Relaxed structures from a DFT study of Fe on Ga's site at the perfect basal screw dislocation in GaN (P63mc)

They can include metastable forms and reference structures, such as a clean host or a free molecule. Learned potentials proposed many of the starting structures, and made any amorphous part.

The defect in the perfect supercell (FeGa287N288, charge +1, net moment 4 μB), relaxed in r2SCAN:
576
Lattice="16.5425 -15.5511 0 16.5425 15.5511 0 0 0 12.7345" pbc="T T T"
N 18.36 -13.622 -0.001
N 14.706 -11.009 -0.001
N 20.213 -11.017 0.001
Ga 12.865 -10.369 -0.001
Ga 18.377 -10.367 -0.001
N 12.868 -8.418 0
N 18.38 -8.419 0
N 23.893 -8.42 0
Ga 9.192 -7.782 0
Ga 14.705 -7.777 0
Ga 20.218 -7.777 0
N 9.191 -5.827 0
N 14.705 -5.825 0
N 20.218 -5.826 0
N 25.733 -5.827 0
Ga 7.354 -5.193 0.001
Ga 12.867 -5.187 0
Ga 18.381 -5.185 0
Ga 23.894 -5.188 0
N 7.351 -3.237 0.001
N 12.866 -3.234 0.001
N 18.381 -3.233 0
N 23.896 -3.235 0
N 29.414 -3.234 -0.001
Ga 3.678 -2.632 0.002
Ga 9.191 -2.599 0.001
Ga 14.705 -2.595 0
Ga 20.219 -2.595 0
Ga 25.733 -2.597 -0.001
N 3.645 -0.662 0.011
N 9.182 -0.644 0.001
N 14.703 -0.642 0
N 20.219 -0.642 0
N 25.737 -0.644 -0.001
Fe 1.839 -0.012 0.002
Ga 7.349 -0.004 0.003
Ga 12.865 -0.004 0.001
Ga 18.381 -0.004 0
Ga 23.896 -0.005 -0.001
N 7.346 1.947 0.002
N 12.864 1.949 0.001
N 18.381 1.95 0
N 23.897 1.948 -0.001
Ga 3.679 2.589 0.004
Ga 9.189 2.588 0.001
Ga 14.703 2.587 0
Ga 20.219 2.586 0
Ga 25.734 2.587 -0.001
N 9.186 4.54 0.001
N 14.702 4.541 0
N 20.219 4.541 0
N 25.735 4.54 -0.001
Ga 7.35 5.18 0.001
Ga 12.865 5.179 0
Ga 18.381 5.176 0
Ga 23.896 5.177 0
N 12.866 7.133 0
N 18.381 7.133 0
N 23.897 7.131 0
Ga 9.189 7.771 0
Ga 14.704 7.769 0
Ga 20.22 7.764 0
N 14.706 9.727 -0.001
N 20.22 9.722 0
Ga 12.866 10.361 -0.001
N 15.626 -13.601 1.59
Ga 17.458 -12.954 1.604
N 11.95 -11.011 1.591
N 17.462 -11.01 1.593
Ga 15.621 -10.366 1.592
Ga 21.136 -10.369 1.594
N 10.111 -8.419 1.592
N 15.624 -8.417 1.592
N 21.136 -8.42 1.591
Ga 11.948 -7.779 1.592
Ga 17.461 -7.776 1.592
Ga 22.975 -7.779 1.592
N 6.435 -5.829 1.593
N 11.948 -5.826 1.592
N 17.462 -5.825 1.592
N 22.975 -5.827 1.592
Ga 10.111 -5.189 1.592
Ga 15.624 -5.186 1.592
Ga 21.138 -5.186 1.592
Ga 26.651 -5.189 1.591
N 4.595 -3.24 1.595
N 10.108 -3.235 1.592
N 15.623 -3.233 1.592
N 21.139 -3.234 1.592
N 26.655 -3.235 1.591
Ga 6.435 -2.604 1.593
Ga 11.948 -2.597 1.592
Ga 17.462 -2.594 1.592
Ga 22.976 -2.596 1.591
Ga 28.491 -2.598 1.591
N 0.953 -0.64 1.59
N 6.421 -0.647 1.59
N 11.943 -0.643 1.592
N 17.461 -0.642 1.592
N 22.978 -0.643 1.591
N 28.497 -0.644 1.589
Ga 4.592 -0.002 1.613
Ga 10.108 -0.005 1.592
Ga 15.623 -0.004 1.592
Ga 21.139 -0.004 1.591
Ga 26.653 -0.005 1.59
Ga 32.162 0.009 1.581
N 4.588 1.944 1.593
N 10.105 1.948 1.592
N 15.622 1.95 1.592
N 21.139 1.949 1.591
N 26.656 1.948 1.591
Ga 6.434 2.589 1.594
Ga 11.946 2.587 1.592
Ga 17.461 2.587 1.592
Ga 22.977 2.586 1.591
Ga 28.491 2.589 1.591
N 6.429 4.538 1.592
N 11.944 4.541 1.592
N 17.461 4.541 1.592
N 22.977 4.54 1.591
Ga 10.108 5.179 1.592
Ga 15.622 5.177 1.592
Ga 21.139 5.176 1.592
Ga 26.652 5.179 1.591
N 10.108 7.132 1.592
N 15.623 7.133 1.592
N 21.139 7.131 1.592
Ga 11.946 7.77 1.592
Ga 17.461 7.765 1.593
Ga 22.978 7.767 1.592
N 11.948 9.725 1.591
N 17.462 9.723 1.593
Ga 15.625 10.358 1.591
Ga 21.14 10.352 1.595
N 15.631 12.322 1.59
Ga 17.472 12.934 1.593
N 18.381 -13.601 3.186
Ga 14.703 -12.959 3.187
N 14.706 -11.01 3.183
N 20.218 -11.01 3.185
Ga 12.866 -10.369 3.183
Ga 18.381 -10.365 3.186
N 12.868 -8.418 3.183
N 18.38 -8.417 3.184
N 23.893 -8.419 3.184
Ga 9.192 -7.781 3.184
Ga 14.705 -7.777 3.184
Ga 20.219 -7.777 3.184
N 9.192 -5.827 3.184
N 14.705 -5.825 3.184
N 20.219 -5.826 3.184
N 25.733 -5.827 3.183
Ga 7.355 -5.192 3.185
Ga 12.867 -5.187 3.184
Ga 18.381 -5.185 3.184
Ga 23.895 -5.188 3.183
N 7.351 -3.236 3.185
N 12.866 -3.234 3.184
N 18.381 -3.233 3.184
N 23.897 -3.235 3.183
N 29.414 -3.234 3.181
Ga 3.68 -2.605 3.19
Ga 9.191 -2.599 3.184
Ga 14.704 -2.595 3.184
Ga 20.219 -2.595 3.184
Ga 25.734 -2.597 3.183
N 3.677 -0.648 3.192
N 9.185 -0.645 3.183
N 14.702 -0.642 3.184
N 20.219 -0.642 3.183
N 25.737 -0.644 3.182
N 31.264 -0.643 3.175
Ga 1.851 0.004 3.205
Ga 7.351 -0.005 3.188
Ga 12.865 -0.004 3.184
Ga 18.381 -0.004 3.184
Ga 23.896 -0.005 3.183
Ga 29.411 -0.003 3.179
N 7.347 1.946 3.184
N 12.864 1.949 3.184
N 18.38 1.949 3.184
N 23.898 1.948 3.183
N 29.413 1.947 3.181
Ga 3.677 2.593 3.19
Ga 9.189 2.587 3.184
Ga 14.703 2.587 3.184
Ga 20.219 2.586 3.184
Ga 25.734 2.587 3.183
N 9.187 4.539 3.184
N 14.702 4.541 3.184
N 20.219 4.54 3.184
N 25.735 4.54 3.183
Ga 7.351 5.181 3.185
Ga 12.865 5.178 3.184
Ga 18.381 5.176 3.184
Ga 23.896 5.177 3.183
N 12.865 7.133 3.184
N 18.381 7.132 3.184
N 23.897 7.131 3.184
Ga 9.189 7.771 3.184
Ga 14.704 7.769 3.184
Ga 20.22 7.765 3.185
N 14.705 9.726 3.182
N 20.22 9.722 3.185
Ga 12.866 10.361 3.183
Ga 18.383 10.354 3.186
N 18.384 12.314 3.185
Ga 14.708 12.951 3.184
N 15.625 -13.602 4.774
Ga 17.46 -12.957 4.78
N 11.95 -11.011 4.774
N 17.462 -11.009 4.776
Ga 15.623 -10.367 4.776
Ga 21.138 -10.368 4.778
N 10.111 -8.419 4.775
N 15.624 -8.417 4.775
N 21.137 -8.418 4.776
Ga 11.948 -7.779 4.775
Ga 17.461 -7.776 4.776
Ga 22.975 -7.778 4.776
N 6.435 -5.829 4.776
N 11.948 -5.826 4.776
N 17.462 -5.825 4.775
N 22.976 -5.826 4.775
Ga 10.111 -5.189 4.776
Ga 15.624 -5.186 4.776
Ga 21.138 -5.186 4.775
Ga 26.651 -5.189 4.775
N 4.597 -3.238 4.778
N 10.108 -3.235 4.776
N 15.623 -3.233 4.776
N 21.139 -3.234 4.775
N 26.655 -3.235 4.774
Ga 6.436 -2.601 4.778
Ga 11.948 -2.596 4.776
Ga 17.462 -2.594 4.776
Ga 22.977 -2.596 4.775
Ga 28.491 -2.598 4.774
N 0.92 -0.646 4.776
N 6.433 -0.646 4.778
N 11.944 -0.643 4.776
N 17.461 -0.642 4.776
N 22.978 -0.643 4.774
N 28.498 -0.644 4.77
Ga 4.601 -0.005 4.785
Ga 10.108 -0.005 4.776
Ga 15.622 -0.004 4.776
Ga 21.139 -0.004 4.775
Ga 26.654 -0.005 4.772
Ga 32.168 -0.002 4.776
N 4.594 1.947 4.777
N 10.105 1.948 4.776
N 15.622 1.949 4.776
N 21.139 1.949 4.775
N 26.655 1.948 4.774
Ga 6.434 2.589 4.778
Ga 11.946 2.587 4.776
Ga 17.461 2.586 4.776
Ga 22.977 2.586 4.775
Ga 28.49 2.588 4.775
N 6.431 4.54 4.776
N 11.944 4.54 4.775
N 17.46 4.541 4.776
N 22.977 4.54 4.775
Ga 10.108 5.179 4.776
Ga 15.622 5.178 4.776
Ga 21.139 5.176 4.776
Ga 26.653 5.179 4.775
N 10.108 7.132 4.775
N 15.623 7.133 4.775
N 21.139 7.131 4.776
Ga 11.946 7.77 4.775
Ga 17.461 7.767 4.776
Ga 22.978 7.767 4.776
N 11.948 9.725 4.774
N 17.462 9.723 4.776
Ga 15.623 10.359 4.776
Ga 21.14 10.356 4.778
N 15.626 12.315 4.774
Ga 17.462 12.949 4.777
N 18.381 -13.603 6.367
Ga 14.703 -12.96 6.366
N 14.706 -11.01 6.366
N 20.218 -11.01 6.368
Ga 12.866 -10.37 6.366
Ga 18.381 -10.367 6.367
N 12.868 -8.418 6.367
N 18.381 -8.417 6.367
N 23.893 -8.419 6.368
Ga 9.192 -7.781 6.367
Ga 14.704 -7.777 6.367
Ga 20.219 -7.777 6.368
N 9.192 -5.827 6.368
N 14.705 -5.825 6.367
N 20.219 -5.825 6.367
N 25.733 -5.827 6.367
Ga 7.355 -5.192 6.368
Ga 12.867 -5.187 6.367
Ga 18.381 -5.185 6.367
Ga 23.895 -5.188 6.367
N 7.353 -3.237 6.369
N 12.865 -3.234 6.368
N 18.381 -3.233 6.367
N 23.897 -3.235 6.367
N 29.411 -3.236 6.366
Ga 3.677 -2.602 6.368
Ga 9.192 -2.598 6.368
Ga 14.704 -2.595 6.368
Ga 20.219 -2.595 6.367
Ga 25.734 -2.597 6.366
N 3.675 -0.646 6.369
N 9.188 -0.645 6.369
N 14.702 -0.642 6.368
N 20.22 -0.642 6.367
N 25.738 -0.644 6.365
N 31.25 -0.645 6.363
Ga 1.841 -0.004 6.367
Ga 7.354 -0.005 6.37
Ga 12.864 -0.004 6.368
Ga 18.381 -0.004 6.367
Ga 23.897 -0.005 6.366
Ga 29.41 -0.004 6.365
N 7.349 1.947 6.369
N 12.863 1.949 6.368
N 18.381 1.949 6.367
N 23.898 1.948 6.367
N 29.411 1.948 6.366
Ga 3.676 2.591 6.369
Ga 9.189 2.588 6.369
Ga 14.703 2.587 6.368
Ga 20.219 2.586 6.367
Ga 25.734 2.587 6.366
N 9.188 4.54 6.368
N 14.702 4.541 6.367
N 20.219 4.54 6.367
N 25.735 4.539 6.367
Ga 7.352 5.181 6.368
Ga 12.864 5.178 6.367
Ga 18.381 5.176 6.367
Ga 23.896 5.177 6.367
N 12.865 7.132 6.367
N 18.381 7.131 6.367
N 23.897 7.131 6.367
Ga 9.189 7.771 6.367
Ga 14.703 7.768 6.367
Ga 20.219 7.766 6.367
N 14.704 9.724 6.366
N 20.219 9.722 6.368
Ga 12.865 10.361 6.367
Ga 18.382 10.357 6.367
N 18.382 12.314 6.367
Ga 14.704 12.951 6.366
N 15.624 -13.603 7.957
Ga 17.458 -12.958 7.954
N 11.949 -11.011 7.958
N 17.461 -11.009 7.958
Ga 15.623 -10.367 7.957
Ga 21.138 -10.369 7.959
N 10.111 -8.419 7.959
N 15.624 -8.417 7.959
N 21.137 -8.418 7.96
Ga 11.948 -7.779 7.959
Ga 17.461 -7.776 7.959
Ga 22.975 -7.778 7.959
N 6.435 -5.828 7.96
N 11.948 -5.826 7.959
N 17.462 -5.825 7.959
N 22.976 -5.827 7.959
Ga 10.111 -5.189 7.96
Ga 15.624 -5.186 7.959
Ga 21.138 -5.186 7.959
Ga 26.651 -5.189 7.959
N 4.596 -3.238 7.96
N 10.108 -3.235 7.961
N 15.623 -3.233 7.959
N 21.139 -3.234 7.959
N 26.654 -3.235 7.959
Ga 6.435 -2.601 7.96
Ga 11.947 -2.596 7.96
Ga 17.462 -2.595 7.959
Ga 22.977 -2.596 7.959
Ga 28.49 -2.598 7.958
N 0.918 -0.646 7.954
N 6.43 -0.646 7.962
N 11.943 -0.643 7.961
N 17.461 -0.642 7.959
N 22.979 -0.643 7.958
N 28.495 -0.644 7.957
Ga 4.597 -0.005 7.955
Ga 10.107 -0.005 7.961
Ga 15.623 -0.004 7.959
Ga 21.139 -0.004 7.958
Ga 26.653 -0.005 7.958
Ga 32.166 -0.003 7.954
N 4.592 1.947 7.961
N 10.105 1.948 7.961
N 15.622 1.949 7.959
N 21.139 1.949 7.959
N 26.654 1.948 7.958
Ga 6.432 2.589 7.96
Ga 11.945 2.587 7.96
Ga 17.461 2.586 7.959
Ga 22.977 2.586 7.958
Ga 28.489 2.589 7.957
N 6.431 4.54 7.96
N 11.944 4.54 7.96
N 17.46 4.54 7.959
N 22.977 4.54 7.959
Ga 10.107 5.179 7.96
Ga 15.622 5.177 7.959
Ga 21.139 5.176 7.959
Ga 26.653 5.179 7.958
N 10.107 7.132 7.96
N 15.623 7.132 7.959
N 21.139 7.131 7.959
Ga 11.946 7.77 7.959
Ga 17.461 7.767 7.958
Ga 22.977 7.768 7.959
N 11.947 9.724 7.959
N 17.461 9.723 7.958
Ga 15.623 10.359 7.957
Ga 21.14 10.357 7.958
N 15.625 12.315 7.957
Ga 17.461 12.95 7.956
N 18.378 -13.602 9.547
Ga 14.701 -12.959 9.544
N 14.705 -11.01 9.55
Ga 12.866 -10.369 9.55
Ga 18.38 -10.367 9.549
Ga 3.677 -2.605 9.547
N 3.671 -0.648 9.549
N 25.736 -0.644 9.55
N 31.254 -0.644 9.55
Ga 1.841 0.002 9.53
Ga 29.409 -0.003 9.549
N 29.411 1.948 9.549
Ga 3.674 2.592 9.548
Ga 12.865 10.361 9.55
Ga 18.381 10.354 9.548
N 18.382 12.313 9.548
Ga 14.705 12.952 9.547
N 20.217 -11.011 9.551
N 12.868 -8.418 9.551
N 18.38 -8.418 9.551
N 23.893 -8.42 9.552
Ga 9.192 -7.781 9.551
Ga 14.704 -7.777 9.55
Ga 20.218 -7.777 9.551
N 9.191 -5.827 9.551
N 14.705 -5.825 9.551
N 20.219 -5.826 9.551
N 25.733 -5.827 9.551
Ga 7.354 -5.192 9.551
Ga 12.867 -5.187 9.551
Ga 18.381 -5.185 9.551
Ga 23.894 -5.188 9.551
N 7.35 -3.236 9.553
N 12.866 -3.234 9.552
N 18.381 -3.234 9.551
N 23.896 -3.235 9.551
N 29.412 -3.235 9.55
Ga 9.191 -2.599 9.553
Ga 14.705 -2.595 9.551
Ga 20.219 -2.595 9.551
Ga 25.733 -2.597 9.55
N 9.181 -0.644 9.556
N 14.702 -0.642 9.551
N 20.22 -0.642 9.55
Ga 7.347 -0.005 9.551
Ga 12.865 -0.004 9.552
Ga 18.381 -0.004 9.551
Ga 23.896 -0.005 9.55
N 7.345 1.946 9.554
N 12.864 1.949 9.552
N 18.381 1.949 9.551
N 23.897 1.948 9.55
Ga 9.188 2.587 9.553
Ga 14.703 2.587 9.551
Ga 20.219 2.586 9.55
Ga 25.734 2.587 9.55
N 9.186 4.539 9.552
N 14.702 4.541 9.551
N 20.219 4.54 9.55
N 25.735 4.54 9.55
Ga 7.35 5.18 9.551
Ga 12.865 5.178 9.551
Ga 18.381 5.176 9.55
Ga 23.896 5.177 9.55
N 12.865 7.132 9.551
N 18.381 7.131 9.55
N 23.897 7.131 9.551
Ga 9.189 7.771 9.551
Ga 14.703 7.768 9.55
Ga 20.219 7.765 9.55
N 14.705 9.725 9.55
N 20.219 9.722 9.55
N 15.622 -13.601 11.139
Ga 17.455 -12.958 11.131
N 11.95 -11.011 11.142
N 17.461 -11.011 11.142
Ga 15.621 -10.367 11.141
Ga 21.135 -10.37 11.142
N 10.111 -8.419 11.143
N 15.624 -8.417 11.142
N 21.135 -8.42 11.144
Ga 11.948 -7.779 11.142
Ga 17.461 -7.776 11.142
Ga 22.975 -7.779 11.143
N 6.434 -5.828 11.143
N 11.948 -5.826 11.143
N 17.462 -5.825 11.143
N 22.975 -5.827 11.143
Ga 10.111 -5.189 11.143
Ga 15.624 -5.186 11.143
Ga 21.137 -5.186 11.143
Ga 26.651 -5.189 11.142
N 4.593 -3.238 11.142
N 10.108 -3.235 11.144
N 15.623 -3.234 11.143
N 21.139 -3.234 11.143
N 26.655 -3.235 11.142
Ga 6.434 -2.604 11.145
Ga 11.948 -2.597 11.143
Ga 17.462 -2.594 11.143
Ga 22.976 -2.596 11.142
Ga 28.491 -2.598 11.141
N 0.938 -0.641 11.14
N 11.943 -0.643 11.144
N 17.461 -0.642 11.143
N 22.978 -0.643 11.142
N 28.495 -0.644 11.141
Ga 4.583 -0.001 11.127
Ga 10.107 -0.004 11.145
Ga 15.623 -0.004 11.143
Ga 21.139 -0.004 11.142
Ga 26.653 -0.005 11.141
Ga 32.161 0.006 11.138
N 4.585 1.943 11.146
N 10.105 1.948 11.144
N 15.622 1.95 11.143
N 21.139 1.949 11.142
N 26.655 1.948 11.142
Ga 6.432 2.588 11.145
Ga 11.946 2.587 11.143
Ga 17.461 2.587 11.143
Ga 22.977 2.586 11.142
Ga 28.49 2.589 11.141
N 6.428 4.538 11.144
N 11.944 4.541 11.143
N 17.461 4.541 11.143
N 22.977 4.54 11.142
Ga 10.107 5.179 11.143
Ga 15.622 5.177 11.143
Ga 21.139 5.176 11.142
Ga 26.652 5.179 11.142
N 10.108 7.132 11.143
N 15.622 7.133 11.143
N 21.139 7.131 11.142
Ga 11.946 7.77 11.143
Ga 17.461 7.765 11.141
Ga 22.978 7.767 11.143
N 11.948 9.725 11.142
N 17.461 9.722 11.14
Ga 15.624 10.358 11.14
Ga 21.139 10.352 11.141
N 15.629 12.319 11.141
Ga 17.467 12.942 11.137
N 6.415 -0.646 11.152
Ga 14.703 -12.956 12.732
N 31.259 -0.643 12.731
Ga 29.408 -0.003 12.731
N 29.413 1.948 12.733
Ga 18.38 10.346 12.733
N 18.381 12.307 12.732
Ga 14.706 12.952 12.732
